rev-vdW-DF2//r²SCAN+rVV10 gives the reaction O-H* + MoO2Cl2 → O-MoO2Cl* + HCl on aminated (001) surface of monoclinic HfO₂ with bridging NH₂ and OH densities of 3.8 and 3.8 nm⁻², respectively (supercell area of 1.06 nm²) (remark: r2SCAN+rVV10 missed its lab check on barriers; a lower path may exist; the products lie above the transition state; the saddle may be that of another motion; the slab has a lower form) an activation barrier relative to the adsorbed state of 0.99 eV and an E_TS − E(separated reactants) of -0.53 eV.
optB88-vdW//r²SCAN+rVV10 gives the reaction O-H* + Ru(PhEt)(Et-chd) → O-Ru(Et-chd)(PhEt·H)* (Ru(PhEt)(Et-chd) = (1-ethyl-1,4-cyclohexadiene)(ethylbenzene)ruthenium) on TiN(111) surface with a full O monolayer at bulk-continuation N sites, one in three O present as O-H (supercell area of 0.93 nm²) (remark: r2SCAN+rVV10 missed its lab check on barriers; a higher saddle may lie on the way; a structure isn't fully relaxed; crowded by its periodic images) an activation barrier relative to the adsorbed state of 1.33 eV and an E_TS − E(separated reactants) of -0.27 eV.